Simulation summary

Task: estimate the r2SCAN meta-GGA result for CsCl-type TiFe.
Answer: bulk modulus 207 GPa